Simulation summary

* IrMoSiGe (space group Pmm2, No. 25): PET-OMat-S (machine-learned potential) lowest zone-centre optic mode frequency (negative when imaginary) 39.98 cm⁻¹